ωB97M-V/SMD//B3LYP-D4 with no outer waters run on aqueous conversion of [Mn(C3H2O4)(H2O)4]⁺ (octahedral, quintet, ligand bound by 2 carboxyl O) to [Mn(C3H3O4)(OH)(H2O)4]⁺ (octahedral, quintet, ligand bound by 1 carboxyl O, protonated at carboxyl O), balanced by liquid water; ligand, in any protonation state: malonate (remark: not checked against measurements) finished: standard Gibbs energy change at 25 °C = 23.8 kJ/mol